DFT (PBEsol) gives HfZrPbCaO₆ [R3m] (remark: doubtful: it includes the strain energy of another functional's geometry) an energy of mixing from Pb2ZrHfO6 and Ca2ZrHfO6 in the R3m structure of 2.351 meV/atom.